First-principles data

Crystal  Method  max. thickness-shear k² [%]  Highest e31,f of a substrate-clamped film [C m⁻²]  (e31,f²/ε)_max [GPa]
langasite-type calcium tantalum gallium silicate  DFT-r2SCAN  6.0  1.41  10.9